Simulation summary

[DFT-r2SCAN] intragranular diffusion of Al in bulk Ru (remark: this method missed its lab check): Ea (diffusion, incl. any defect formation) = 4.75 eV